Computed values

crystal & case & theory & remark & d(O_ads–Hf_surf), shortest [Å] & d(H_ads–O_surf), shortest [Å] & max. Δd/d$_{0}$ of the molecule's O-H bonds on adsorption [%] & net Bader charge of the adsorbed molecule [e] \\
\hline
amorphous HfO2 with 6.7 OH per nm² & CF3COOH adsorbed, 1.19 nm² cell & r2SCAN+rVV10 & one patch of a glass that a learned potential made & 2.60 & 1.41 & 11 & -0.10 \\